Simulation summary

Crystal	Symmetry	Case	Theory	Remark	Result
AlOs	Pm-3m	Ni diffusion via vacancies, Al-substitutional, in a pair with V_Al, rich limits at Δμi = 0 or zero vacancy formation energy, whichever is reached first, without other compounds	r2SCAN	this method missed its lab check; an upper bound; diffusion in real samples may be far faster	Ea for diffusion, equilibrium cv, Os-rich 6.13 eV; Ea for diffusion, equilibrium cv, Al-rich 7.02 eV
Al3Ru2	I4/mmm	Ta diffusion via vacancies, solute Ta substituted for Ru plus an Ru vacancy as the starting pair, whose minimum-energy configuration has Ta on the Al site, rich conditions bounded by the pure elements or by vacancies forming spontaneously, ignoring competing phases	RPBE on r2SCAN geometries	the same calculation in r2SCAN missed its lab check; an upper bound; diffusion in real samples may be far faster	Ea for diffusion, equilibrium cv, Ru-rich 5.21 eV; Ea for diffusion, equilibrium cv, Al-rich 3.52 eV